DFT results

| compound | case | method | remark | result |
|---|---|---|---|---|
| amorphous indium gallium zinc oxide with an atomic ratio of In:Ga:Zn = 1:3:2 | O atom (bonded to 2 Ga and 1 Zn; 3.74 Å from the defect) at an O vacancy (charge +2; the missing O was bonded to 1 Ga and 2 Zn; nearest metals Zn at 2.4 Å, Zn at 2.6 Å, Ga at 2.8 Å, Ga at 3.4 Å and Ga at 3.4 Å) | LAK on r2SCAN geometries | such values missed their lab check; a learned potential made the glass | ¹⁷O quadrupolar coupling constant C_Q 5.95 MHz |
| clean Si0.25Ge0.75(001)-2×1 | band of the umbrella of GeH3 bonded to Si (one mode per cell) at the reacting site after the step GeH4(g) → GeH3* + H* (at the two atoms of one dimer (bare Si and bare Si)), 2.5 nm² cell | GGA-PBEsol | not checked against measurements; the product may have lower forms | I_IR per cell (E ⊥ surface) 86 km/mol |